Computed values

We ran DFT (PBEsol) on SrHN [Cmcm, no. 63] and found that its formation energy from the elements is -0.77 eV per atom.

When TaNb2W3Al2 [C2, no. 5] is calculated with DFT (PBEsol), the formation energy from the elements is -0.12 eV per atom.